Computed values

Q: What does r2SCAN+U give for FeBPO<sub>4</sub>(OH)<sub>2</sub> (space group P3<sub>2</sub>21, no. 154)?
A: The depth of the opposite-spin VBM below the overall VBM is 1.30 eV and the opposite-spin conduction band edge above the CBM is 0.50 eV.

Task: estimate the r²SCAN result for Li<sub>2</sub>Sc<sub>2</sub>TiS<sub>6</sub> (space group C2/m, no. 12).
Answer: average Bader charge of Li 0.91 e, average Bader charge of Sc 1.86 e, average Bader charge of Ti 1.92 e and average Bader charge of S -1.24 e

Q: What does r2SCAN+rVV10 give for Cs<sub>2</sub>SeBr<sub>2</sub>Cl<sub>4</sub> (space group I4/mmm, no. 139)?
A: The electron mass m* in the basal (ab) plane is 0.69 m_e and the electron effective mass m<sub>e</sub>* along the c direction is 0.38 m_e.

Task: estimate the r2SCAN+rVV10 result for In<sub>2</sub>SnBr<sub>2</sub>Cl<sub>2</sub> (space group C2/m, no. 12).
Answer: average Bader charge of In 0.76 e, average Bader charge of Sn 1.28 e, average Bader charge of Br -0.67 e and average Bader charge of Cl -0.73 e

Task: estimate the r²SCAN result for BaAgAu<sub>3</sub> (space group Cmcm, no. 63).
Answer: colour parameter L* 78, a* 1, CIELAB yellow-blue coordinate b* 3 and CIELAB chroma C* 3

Task: estimate the HSE06 result for DyAsS (space group Pnma, no. 62) (remark: 4f levels left out).
Answer: theoretical energy band gap 0.0 eV

Task: estimate the r²SCAN result for La2Al3Ge (space group P-6m2).
Answer: reflectance at a wavelength of 450 nm 45 %, reflectance at a wavelength of 550 nm 53 %, reflectance at a wavelength of 633 nm 52 % and reflectance at a wavelength of 650 nm 52 %

Q: What does r²SCAN give for Mg<sub>16</sub>GaAl<sub>12</sub> (space group Cm, no. 8)?
A: The elastic stiffness constant C<sub>11</sub> is 103 GPa, the elastic stiffness constant C<sub>12</sub> is 29.5 GPa, the elastic stiffness constant C<sub>13</sub> is 30.9 GPa, the elastic stiffness constant C<sub>22</sub> is 88.8 GPa, the elastic stiffness constant C<sub>23</sub> is 48.6 GPa and the elastic stiffness constant C<sub>33</sub> is 81.4 GPa.

Q: What does r2SCAN+U give for InVF<sub>3</sub> (space group Pm-3m, no. 221)?
A: The NN V–F separation is 2.09 Å and the NN In–F separation is 2.96 Å.

Q: What does r²SCAN give for Ca<sub>3</sub>Co<sub>2</sub>Ga<sub>3</sub> (space group C2/m, no. 12)?
A: The plasma energy ħω_p is 2.92 eV, the root-mean-square Fermi velocity is 4.00 ×10⁵ m/s, the product of resistivity and mean free path is 25.9 ×10⁻¹⁶ Ω m², the ħω_p,min is 1.59 eV, the maximum plasma frequency is 4.43 eV and the ρλ product along the best axis is 12.3 ×10⁻¹⁶ Ω m².

Task: estimate the r²SCAN result for ordered Hf<sub>0.5</sub>Ti<sub>0.5</sub>Fe (space group Fm-3m, no. 225).
Answer: theoretical band gap in the presence of spin-orbit coupling 0.00 eV

Q: What does r²SCAN give for LuBiO<sub>3</sub> (space group Pnma, no. 62)?
A: The m<sub>e</sub>* is 0.78 m_e.